Calculated properties

When tetragonal IrRe$_3$ [I4/mmm] is calculated with PBEsol, the average DOS within approximately ±0.2 eV of the Fermi level is 0.739 states/eV per atom and the mean carrier speed at the Fermi energy is 5.745 10⁵ m/s.